| Formula | System | Theory | Result |
|---|---|---|---|
| aqueous [Ni(C7H5O2)(H2O)5]⁺ | octahedral, triplet, ligand bound by 1 carboxyl O; ligand, in any protonation state: benzoate | B3LYP-D4/C-PCM with no outer waters | length of the O–H bond to the most positive H atom 0.971 Å; ZPE 598.7 kJ mol⁻¹; nickel coordination number (CN) 6 |
| aqueous species BOF₂(OH)²⁻ | tetrahedral, singlet | B3LYP-D4/C-PCM with no outer waters | length of the O–H bond to the most positive H atom 0.967 Å; ZPE 63.4 kJ mol⁻¹; boron coordination number (CN) 4 |